{"compound": "Hf3 O7 Pb1", "space_group": "P2₁/m", "method": "PBEsol", "hole mass (harmonic mean over directions) [m_e]": 2.071}
{"compound": "Au2 K2 Te4 Zr1", "space_group": "C222", "method": "SCAN+rVV10", "hole mass (harmonic mean over directions) [m_e]": 0.645}
{"compound": "Mg6ZnHgSe6Te2", "space_group": "Cm", "method": "optB86b-vdW+U", "hole mass (harmonic mean over directions) [m_e]": 0.326}
{"compound": "GaAl4InP3Sb3", "space_group": "Pm", "method": "TM", "remark": "doubtful: the cell isn't fully relaxed", "hole mass (harmonic mean over directions) [m_e]": 0.263, "energy of mixing from GaAl5P3Sb3 and GaIn5P3Sb3 in the Pmm2 structure [meV/atom]": 5.505}
{"compound": "Be2 Cd1 Se3", "space_group": "Cc", "method": "MS0", "hole mass (harmonic mean over directions) [m_e]": 0.461}
{"compound": "Cd4HgSeTe4", "space_group": "I-4", "method": "GLLB-SC", "hole mass (harmonic mean over directions) [m_e]": 0.149}
{"compound": "ordered ZnSe₀.₆Te₀.₄", "space_group": "R3m", "method": "PBEsol", "hole mass (harmonic mean over directions) [m_e]": 0.215}
{"compound": "F4 H2 Hf1 K2", "space_group": "Amm2", "method": "rSCAN", "remark": "doubtful", "hole mass (harmonic mean over directions) [m_e]": 3.034}
{"compound": "PdP2S6", "space_group": "C2", "system": "sheet, 1 layer", "method": "LDA", "hole mass (harmonic mean over directions) [m_e]": 0.635}
{"compound": "Ba1 O3 Pd1", "space_group": "C2/m", "method": "MS0", "remark": "doubtful", "hole mass (harmonic mean over directions) [m_e]": 2.449}
{"compound": "BiSbSe2Te", "space_group": "R3m", "system": "sheet, 1 layer", "method": "r²SCAN+D4", "hole mass (harmonic mean over directions) [m_e]": 0.485}
{"compound": "Ag1 La1 Mo2 O8", "space_group": "I4̄", "method": "PBEsol", "hole mass (harmonic mean over directions) [m_e]": 5.127}
{"compound": "ordered Al₀.₅Ga₁.₅S₂Se", "space_group": "Cm", "method": "r2SCAN", "remark": "doubtful", "hole mass (harmonic mean over directions) [m_e]": 0.825}
{"compound": "Bi1 Sb1 Se1 Te2", "space_group": "P2/m", "method": "r²SCAN+D3(BJ)", "hole mass (harmonic mean over directions) [m_e]": 0.134, "energy of mixing from Sb2SeTe2 and Bi2SeTe2 in the R-3m structure [meV/atom]": 2.429}
{"compound": "wolframite-type GaNbO₄", "method": "PBEsol", "remark": "doubtful", "hole mass (harmonic mean over directions) [m_e]": 2.086}
{"compound": "ordered Mg₀.₈Zn₀.₂Se", "space_group": "R3m", "method": "LDA", "hole mass (harmonic mean over directions) [m_e]": 0.452}
{"compound": "Bi2 Sr3", "space_group": "R3̄c", "method": "PBEsol", "hole mass (harmonic mean over directions) [m_e]": 0.220, "shear modulus (Hill average) [GPa]": 7.75, "Young's modulus (Hill average) [GPa]": 20.98, "elastic constant C11 [GPa]": 40.21, "elastic constant C12 [GPa]": 23.72, "elastic constant C13 [GPa]": 19.05}
{"compound": "ordered Ba₃Mo₁.₅W₀.₅O₉", "space_group": "R3", "method": "r2SCAN", "hole mass (harmonic mean over directions) [m_e]": 5.292, "energy of mixing from Ba3W2O9 and Ba3Mo2O9 in the R-3c structure [meV/atom]": -0.597}
{"compound": "ordered Rb₃.₅K₀.₅HClBr₂", "space_group": "Cm", "method": "PBEsol", "remark": "doubtful", "hole mass (harmonic mean over directions) [m_e]": 4.129}
{"compound": "Cl6 Ge1 Mn1 Tl2", "space_group": "R3̄", "method": "BEEF-vdW", "remark": "not the ground state", "hole mass (harmonic mean over directions) [m_e]": 0.494, "largest spin moment on one atom [μB]": 4.403}
{"compound": "B1 Se1", "space_group": "Fmm2", "system": "2D slab, 2 monolayers", "method": "revTPSS", "remark": "doubtful: the result may owe much to the strain of another method's geometry", "hole mass (harmonic mean over directions) [m_e]": 5.875}
{"compound": "ordered Hf₀.₇₅Ti₀.₂₅S₀.₇₅Se₁.₂₅", "space_group": "Pm", "system": "2D slab, 1 ML", "method": "r²SCAN+D3(BJ)", "hole mass (harmonic mean over directions) [m_e]": 0.187}
{"compound": "Cl2 Co1 S2", "space_group": "C2/m", "method": "PBEsol", "hole mass (harmonic mean over directions) [m_e]": 0.898}
{"compound": "Ag2 In1 Sb1 Se4", "space_group": "Aem2", "method": "PBEsol", "remark": "doubtful", "hole mass (harmonic mean over directions) [m_e]": 0.834}
{"compound": "Sb2Se3S", "space_group": "Cm", "method": "r²SCAN+D3(BJ)", "hole mass (harmonic mean over directions) [m_e]": 0.307, "energy of mixing from SbSe2 and SbS2 in the C2/m structure [meV/atom]": -1.847}
{"compound": "β-quartz GeO₂", "method": "LDA", "remark": "doubtful", "hole mass (harmonic mean over directions) [m_e]": 2.980}
{"compound": "Cl3 Co1", "space_group": "R3̄", "system": "2D slab, 2 monolayers", "method": "LDA", "hole mass (harmonic mean over directions) [m_e]": 2.708}
{"compound": "Mg1 N2 W1", "space_group": "P6₃/mmc", "method": "PBEsol", "hole mass (harmonic mean over directions) [m_e]": 0.366}
{"compound": "Li1 N3", "space_group": "C2/m", "method": "r²SCAN+D3(BJ)", "hole mass (harmonic mean over directions) [m_e]": 1.871}
{"compound": "B4 Ga1 P4 Sb1", "space_group": "I4̄", "method": "PBEsol", "hole mass (harmonic mean over directions) [m_e]": 0.359}
{"compound": "Al1 Cr1 In2 O6", "space_group": "R3", "method": "OFR2", "hole mass (harmonic mean over directions) [m_e]": 3.298, "largest spin moment on one atom [μB]": 2.794}
{"compound": "Hg3 Pb1 Se4", "space_group": "Pmn2₁", "method": "r2SCAN", "hole mass (harmonic mean over directions) [m_e]": 0.966}